crystal & space group & system & method & remark & result \\
\hline
In1 O3 Si1 & P$\bar{3}$1m & - & MACE-MPA-0 (machine-learned potential) & - & cell volume per atom 14 A^3/atom \\
Cu1 In1 Pd1 Ti1 & F$\bar{4}$3m & - & MACE-MPA-0 (machine-learned potential) & - & lowest zone-center optical phonon frequency (negative if imaginary) 107.3 1/cm \\
As2 In5 N2 P1 & R3m & (11$\bar{2}$0) slab, 5.9 Å film & HSE06 & - & ionization energy 5.5 eV \\
Cl6 Cs2 Zr1 & Fm$\bar{3}$m & neutral vacancy on the Cs sublattice, 36-atom cell, from the pure elements & GGA-PBEsol & - & formation energy E$_{f}$ 5.6 eV \\
LaHCl2 & R3m & neutral Cu interstitial, 28-atom cell & rVV10 & - & computed largest eigenvalue gap in the neighborhood of the Fermi level 2.181 eV; computed HOMO-LUMO gap 0.155 eV \\
brownmillerite Ca$_{2}$Al$_{2}$O$_{5}$ & - & In incorporated on the Al sublattice (4-fold site), 1 in 8 & HSE06 & - & computed largest eigenvalue gap in the neighborhood of the Fermi level 4.397 eV; computed HOMO-LUMO gap 4.397 eV \\
As1 Ca1 H1 Zn1 & R$\bar{3}$m & - & r²SCAN & - & cell volume per atom 18 A^3/atom \\
Cl3 Np1 & P6$_{3}$/m & (0001) slab, 10.5 Å film & GGA-PBEsol & - & surface energy 0.4 J m-2 \\
Al1 Bi1 O4 & Cmmm & neutral Al antisite on the Bi site, 24-atom cell & r²SCAN & - & mean outward displacement of first-shell atoms from the defect site -0.147 Å; largest host-atom relaxation distance 0.186 Å \\
Mg4La4ZnCd3In4 & P-43m & - & HSE06 & - & computed energy gap 0.0 eV \\
α-MoO3 & Pnma & Ge substituting for O (site 1 of 3), 8.33% Ge & LDA & doubtful & total magnetization of the cell 0.231 μB; maximum spin magnetic moment on a single atom 0.157 μB \\
Au3Cu2Zn3 & P-62m & (10-10) surface, 6.0 Å film & LDA & - & work function 4.6 eV \\
rhombohedral double perovskite Ba$_{2}$BiTaO$_{6}$ & - & Ir incorporated on the Ta sublattice, 1 in 4 & LDA & - & total magnetization of the cell 2 μB; maximum spin magnetic moment on a single atom 1.063 μB \\
Ag10 Cu1 Pd7 & Cm & middle pair & PET-MAD-S 1.6 (machine-learned potential) & - & pair interaction energy E$_{int}$ (negative values indicate attraction) 0.050 eV \\
Al5 As3 P1 Sb1 & Cm & - & r²SCAN & - & mean As–neighbor distance (4 nearest neighbors) 2.467 Å; mean P–neighbor distance (4 nearest neighbors) 2.400 Å \\
Ge1 Ir1 Mg1 Ru1 & F$\bar{4}$3m & Sn incorporated on the Mg sublattice, 1 in 8 & TM & - & DOS near E$_{F}$ (about ±0.4 eV) 0.289 states/eV per atom \\
BaCu2Al & Pmmn & (010) surface, 13.9 Å film & vdW-DF2 & doubtful & DOS near E$_{F}$ (about ±0.2 eV) 0.579 states/eV per atom \\
ZrSn2S6 & P-31m & sheet, 1 layer & HSE06+D3 & - & computed E$_{g}$ (direct) 2.016 eV \\
MgSc3Au2 & P4/mmm & neutral Au-on-Sc antisite (14-fold site), 54-atom cell & r²SCAN & - & DOS near E$_{F}$ (about ±0.4 eV) 0.728 states/eV per atom \\
Nb3Au2 & I4/mmm & - & LDA & - & DOS near E$_{F}$ (about ±0.4 eV) 0.658 states/eV per atom \\
C3 Sb1 Ti4 & P6$_{3}$/mmc & - & r²SCAN & - & DOS near E$_{F}$ (about ±0.4 eV) 0.398 states/eV per atom \\
Nb1 Pt6 Sn1 & P4/mmm & neutral Pt antisite on the Sn site, 32-atom cell & r2SCAN+D3(BJ)-ATM & - & DOS near E$_{F}$ (about ±0.4 eV) 0.508 states/eV per atom \\
Lu1 Sn2 Zn1 & P4/nmm & - & HSE06 & - & DOS near E$_{F}$ (about ±0.2 eV) 0.338 states/eV per atom \\
GaB5P6 & P3m1 & - & MACE-MPA-0 (machine-learned potential) & - & c$_{44}$ 63.85 GPa; Voigt-Reuss-Hill Poisson ratio ν$_{VRH}$ 0.263; empirically estimated Vickers hardness 11.26 GPa \\